DFT results

Calculations on B8 baria with an optimally tuned hybrid (PBE-based) yield an optimally tuned α_SR of 22.6 % and a spread Ω of the Wannier function used in the optimal tuning of 1.77 Å².
With DFT (r2SCAN), we obtain for Al3S6Y (P-31c) a magnetization M of 0.00 Bohr magnetons per atom.
With DFT (r2SCAN), we obtain for Sr3Cu2In3 (C2/m) a D_calc of 5.42 g/cm^3, an energy relative to competing phases of 49 meV atom⁻¹, a cohesive energy per atom of 2.92 eV atom⁻¹ and a density of states at the Fermi level of 0.48 per eV per atom.
With hybrid DFT (HSE06), we obtain for AcTe2Tl (R-3m) a calculated direct band gap of 2.27 eV and a bandgap calculated with spin–orbit coupling (SOC) of 1.62 eV.
With DFT (r2SCAN), we obtain for IrZr3 (I-42m) a maximum on-site magnetic moment of 0.14 Bohr magnetons, a saturation magnetic polarisation J_s of 0.03 T, an absolute spin polarisation at the Fermi level of 8 % and an energy gain of the FM state over the most stable alternative spin configuration of 5 meV per magnetic atom.
Calculations on Ba3IrTe5 (P6_3/mcm) with DFT (r2SCAN) yield a D_calc of 6.65 g/cm^3, an energy relative to competing phases of 197 meV atom⁻¹, a cohesive energy per atom of 4.06 eV atom⁻¹ and a density of states at the Fermi level of 0.07 per eV per atom.
Calculations on the CuPd(HCO3)(NO3)3 (001) surface (P-1) with r2SCAN+U+rVV10 yield a surface energy of 0.17 J m-2.
With DFT (r2SCAN), we obtain for the AlGaLa2N4 (101) surface (I-4) a surface energy of 1.15 J m-2.
Calculations on KCu3Rh6O12 (P-62m) with DFT (r2SCAN) yield a heat of formation of -0.93 eV atom⁻¹.
Calculations on Al2GaTe3 (C2/m) with r2SCAN+rVV10 yield a heat of formation of -0.44 eV atom⁻¹.
With r2SCAN+rVV10, we obtain for CF6NS3Sb (P-1) (remark: the magnetic order is undecided) a maximum on-site magnetic moment of 0.20 Bohr magnetons and a saturation magnetic polarisation J_s of 0.06 T.
With hybrid DFT (HSE06), we obtain for Ba2AsSe (I41/amd) a calculated band gap E_g of 0.90 eV.